DFT results

Formula	Symmetry	Functional	Refractive index at 589 nm (along a)	Refractive index at 589 nm (along b)	Refractive index at 589 nm (along c)
ZnAlON	Pmc2₁	r²SCAN shifted to the HSE06 gap	1.97	2.02	2.04